crystal; symmetry; case; theory; remark; magnetic moment [μB/atom]
Fe4Co3 (100); I4/mmm, #139; 5.6 Å film; DFT-r2SCAN; -; 2.52
PdCrO4; Cmmm; -; AM05; -; 0.26
Sc5Cu4Al; -; (101) film, about 13 Å thick ({510} on the underlying cubic axes), with Au for the outermost Cu; GAM; -; 0.03
TaMn2Ge; Fm-3m, #225; -; DFT-r2SCAN; -; 1.30
SrCuCrAs2; I-4m2; -; DFT-HSE06; -; 0.60
TiVO4 (010); P2_1/m, #11; 9.2 Å film; HISS; -; 0.17
CrGe2F6; P-1; -; r²SCAN+rVV10; -; 0.44
Sc3Mn2PdGe3; Amm2; (010) surface, 22.5 Å film; DFT-r2SCAN; not the ground state; 0.88